Computed values

wurtzite GaN with Mg on 8.33% of the cation sites and Si on 8.33% of the cation sites ((0001) film at +2% biaxial strain, one quasi-random Ga40Mg4Si4N48 cell) was studied in DFT-LDA (remark: the same calculation in r2SCAN+rVV10 missed its lab check), where its high-frequency dielectric constant perpendicular to the c axis equals 5.66 and its ε∞ parallel to c equals 5.71.
Be-doped wurtzite Zn0.67Mg0.33O with Be on 4.17% of cation sites (zero pressure, one Zn30Mg16Be2O48 SQS) was studied in DFT (r2SCAN) (remark: the same calculation in r2SCAN+rVV10 missed its lab check), where its high-frequency dielectric constant perpendicular to the c axis equals 3.58 and its ε∞ parallel to c equals 3.65.